{"compound": "monoclinic hafnium oxide", "space_group": "#14", "system": "lutetium at the hafnium position neighboring zirconium at the hafnium position, charge +1, spin 1, about C1 symmetry, nucleus: O with 2 Hf at 2.11 to 2.27 Å and 1 Lu at 2.25 Å, with the most spin", "method": "DD-PBE0 on HSE06 geometries", "¹⁷O A_iso [MHz]": -21.8, "anisotropic ¹⁷O hyperfine coupling constant b (A∥ = a + 2b) [MHz]": -57.6, "¹⁷O quadrupole coupling constant [MHz]": -13.6, "spin density integrated over the atom's Voronoi cell [electrons]": 0.784}
{"compound": "sapphire (alumina)", "system": "manganese at the aluminum position, charge -1, spin 5/2, about C3 symmetry, nucleus: O with 3 Al at 1.81 to 1.93 Å and 1 Mn at 2.21 Å, 2.21 Å from the atom with the most spin, mean of 3 alike", "method": "HSE06", "¹⁷O A_iso [MHz]": -8.49, "anisotropic ¹⁷O hyperfine coupling constant b (A∥ = a + 2b) [MHz]": -1.65, "¹⁷O quadrupole coupling constant [MHz]": 2.69, "EFG asymmetry parameter η": 0.68, "spin density integrated over the atom's Voronoi cell [electrons]": 0.050, "s contribution to the site's PAW-sphere spin magnetisation [electrons]": 0.005}
{"compound": "monoclinic zirconia", "system": "chlorine at the oxygen position neighboring an oxygen interstitial, charge -2, spin 1/2, on the O site with 3 Zr at a mean 2.09 Å, about C1 symmetry, nucleus: O with 4 Zr at 2.13 to 2.23 Å, 2.16 Å from the atom with the most spin", "method": "PBEsol on HSE06 geometries", "¹⁷O A_iso [MHz]": 1.84, "anisotropic ¹⁷O hyperfine coupling constant b (A∥ = a + 2b) [MHz]": -2.50, "¹⁷O quadrupole coupling constant [MHz]": -0.86, "spin density integrated over the atom's Voronoi cell [electrons]": 0.034}